First-principles data

amorphous SiO2 with 4.1 OH per nm², band of the antisymmetric Si-O stretch of O bonded to two Si (the lower in wavenumber of 2 such; one mode per cell) at the reacting site after the step O-H* + O-SiMe2(NMe2)* → (O)2SiMe2* + HNMe2 (earlier: SiMe2(NMe2)2 binds at O-H and loses NMe2 as HNMe2), 1.5 nm² cell | rev-vdW-DF2 (remark: such values missed their lab check in r2SCAN+rVV10; one small patch, and a learned potential made the glass; the product may have lower forms) | harmonic wavenumber 913 cm-1